formula & symmetry & theory & result \\
\hline
Sc$_4$Pd$_5$Au & C2/m & DFT (r2SCAN) & modulus of rigidity (G) 25.2 GPa; modulus of elasticity 70.9 GPa; Poisson's ratio ν 0.41; ρ$_{calc}$ 8.69 g/cm3; bulk modulus 125 GPa; universal anisotropic index 2.6 \\
FrIrTeO$_6$ & Imma & DFT (r2SCAN) & volume per atom 15 Å3/atom \\
Cs$_4$Rb$_3$AgF$_8$ & C2/m & DFT (r2SCAN) & ⟨V$_{Bader}$⟩(Cs) 34.2 Å³; ⟨V$_{Bader}$⟩(Rb) 25.8 Å³; ⟨V$_{Bader}$⟩(Ag) 23.7 Å³; ⟨V$_{Bader}$⟩(F) 17.3 Å³ \\
SrGaAl & P4/nmm & DFT (r2SCAN) & Fermi-level density of states 0.19 per eV per atom \\
BaPd$_2$In$_9$ & P6/mmm & DFT (r2SCAN) & elastic constant C$_{11}$ 71.0 GPa; elastic constant C$_{12}$ 69.3 GPa; elastic constant C$_{13}$ 33.1 GPa; elastic constant C$_{33}$ 74.7 GPa; elastic constant C$_{44}$ 10.2 GPa \\
Na4Lu(CO3)3F & Cc & hybrid DFT (HSE06) & calculated electronic band gap 6.6 eV \\
Ba$_6$As$_2$PN & P2$_1$/c & r2SCAN+rVV10 & b-axis hole mass m$_h$,b 0.81 m0; hole effective mass at 4 degrees from the crystallographic a direction 1.1 m0; hole effective mass m$_h$* at 4° from the (001) normal 3.8 m0 \\
Li$_4$Sc$_3$PaS$_8$ & R$\bar{3}$m & hybrid DFT (HSE06) & calculated electronic band gap 0.0 eV \\